formula & space group & case & theory & remark & result \\
\hline
CsPt2Cd3 & P6/mmm & - & r2SCAN meta-GGA & - & energy of formation -0.3 eV per atom \\
Sc2CO & R-3m & (0001) surface & r2SCAN meta-GGA & - & surface energy 2.0 J/m² \\
Li7GaNb8O16 & P-3m1 & - & r2SCAN meta-GGA & - & volume 10 Å³ per atom \\
RbCu3O4 & P4/mmm & - & r2SCAN+U+rVV10 & - & largest atomic moment 0.62 μB; magnetisation 0.00 T; lead of parallel spins over the best other order -191 meV per magnetic atom \\
SbSe2 & Cmc2_1 & - & r2SCAN+rVV10 & - & bulk modulus 29 GPa \\
Ni11CuSn2Te4 & P4mm & - & r2SCAN meta-GGA & the magnetic order is undecided & largest atomic moment 0.21 μB; magnetisation 0.04 T; size of the spin polarisation at Fermi level 0.00 %; lead of parallel spins over the best other order 0.0 meV per magnetic atom \\
HfMo6S14Cl12 & C2/m & - & r2SCAN+D4 & - & calculated band gap 2.0 eV \\
Pb2NiF6 & P4_2/ncm & - & r2SCAN+U+rVV10 & - & energy of formation -2.5 eV per atom \\